Computed values

Task: estimate the r²SCAN result for an interfacial In dangling bond backed by two P and one O, with F added, in HfO2 on In-terminated InP(001) (1.0 Å deep in InP, measured from interface 2, its cation-terminated (001) bottom face adjoining HfO2) (remark: one site in one model; one charge is only metastable; a lower structure may be missing; the passivant also bonds to other atoms; its depth differs with its charge; the same calculation in HSE06 missed its lab check).
Answer: transition level above valence band of InP (+1/0) -0.79 eV

Q: What does HISS give for an In dangling bond (backed by two P and one O) with Si in place of the In near the interface of Al2O3 on In-terminated InP(001) (0.4 Å into InP from interface 1 (cation-terminated top (001) face of InP, in contact with Al2O3)) (remark: one site in one model; the same calculation in HSE06 missed its lab check)?
A: The transition level above valence band of InP (+1/0) is 1.08 eV.